When the initial uptake of HfCl4 with no inhibitor on W(110), with half a layer of O in threefold hollows (2×1) versus amorphous SiO2 with 4.1 OH per nm² (precursor gas at 10 Pa) is calculated with transition-state theory on rev-vdW-DF2//r2SCAN+rVV10 (no better than guessing on published processes) (remark: this method missed its lab check on sticking probabilities; first steps on ideal surfaces, not a film's selectivity; one patch of a glass that a learned potential made; the limits are for a further step that takes 1 s or no time; the slab has a lower form; this approach missed its lab check on selectivity; uptake on O-covered W may be too high), the lower limit of log10 of the uptake rate on O-covered W over that on SiO2 (350 °C) is -1.9 and the upper limit of log10 of the uptake rate on O-covered W over that on SiO2 (350 °C) is 1.0.